First-principles data

Formula	Space group	System	Method	Remark	Result
ordered Hf$_{0.5}$Zr$_{0.5}$O$_2$	Pc, no. 7	pair made of a Ga dopant on a Hf site and a W dopant on a Hf site, polar orthorhombic phase, Hf and Zr in alternate (001) planes, charge -2, spin 3/2, about C1 symmetry, nucleus: O with 1 Zr at 2.11 Å, 1 Hf at 2.12 Å and 1 W at 2.12 Å, 2.12 Å from the atom with the most spin	DD-PBE0 on HSE06 geometries	the sign means little, as η is near 1	C$_Q$(¹⁷O) 2.09 MHz
BP (F-43m) with Si on 6.25% of the B sites (2.7×10²¹ cm⁻³)	-	periodic array of neutral dopants, at the undoped r2SCAN lattice, no spin-orbit coupling	LAK on r2SCAN geometries	the same calculation in HSE06 missed its lab check	conduction-electron optical mass m$_{opt}$ 0.455 m0; intraband plasma frequency 2.85 eV
(100) face of bare copper	-	ordered monolayer of the phosphonic acid C2H7O3P (R-PO(OH)2 → RPO3H* + ½ H2, R = ethyl)	rev-vdW-DF2	not checked against measurements; a small difference, which magnifies errors; at one density or more, a proton has passed between the heads, so the equation gives their average form	ΔE per added molecule (4.51 → 5.26 molecules/nm², ΔE < 0 favorable) -1.6 eV
cubic Y$_2$O$_3$	Ia-3, no. 206	Si dopant on an Y site, 6-fold O-coordinated Y site, mean distance 2.28 Å, total magnetic moment 0 μB for q = -1 and 1 μB for q = -2, metastable configuration for q = -2	HISS	it has rearranged away from the named sites; the host itself traps this carrier about as well; this method missed its lab check	(−1/−2) level relative to the valence band maximum 6.32 eV; (−1/−2) level's depth below the conduction band minimum 0.10 eV
(OH + H)/Si$_{0.5}$Ge$_{0.5}$(100) (Si–OH and Ge–H on each dimer, alternate sides of the row)	-	C atom (in C2H5; bonded to 3 H and C) of reacted ZnEt2 (split into C2H5Zn (on Ge and O) and C2H5 (on Si)), surface coverage 0.82 nm⁻²	PBEsol ΔSCF on r2SCAN+rVV10 geometries	not checked against measurements; one random arrangement of the alloy; other products may be lower	core-level C 1s binding-energy shift relative to C bonded to 3 H and C in gaseous ZnEt2 -1.39 eV
HfO2	Pca21	La on Hf's site next to a vacancy of O, in its lowest form at each charge	HSE06	not checked against measurements	ΔV$_{rel}$ (q = -1, E$_F$ = E$_V$) 9.9 Å^3; ΔV$_{rel}$ (q = -1, E$_F$ = E$_C$) 8.5 Å^3; dE_f/dε_∥ ((001) biaxial strain, tension positive, charge state -1, E$_F$ = E$_{VBM}$) -184 meV/%; dE^f/dε under [100] uniaxial tension, charge state -1, E$_F$ = E$_V$ -32 meV/%
AlN(000-1) surface with hydrogen adatoms	-	reaction H* → H(g) (desorption of a radical) at a surface N atom, H on 3 of every 4 surface atoms, 1.00 nm² slab cell	r2SCAN+rVV10	-	N-H bond length before breaking 1.02 Å
rock salt MgO	-	pair made of a C dopant on an O site and a missing O atom, in the lowest-energy configuration along its migration path	PBEsol	a rival form or path lies close; not checked against measurements	ΔV$_{rel}$ (q = -2, E$_F$ = E$_V$) 17.4 Å^3; ΔV$_{rel}$ (q = -2, E$_F$ = E$_C$) -2.1 Å^3